First-principles data

r²SCAN-L gives Gd₂MoO₂ (I4/mmm) (-1% uniaxial deformation along [001]) a DOS near E_F (about ±0.2 eV) of 0.334 states/eV per atom, a spin polarization ratio near the Fermi energy of -55.72 % and a highest spin moment of any atom of 6.758 Bohr magnetons.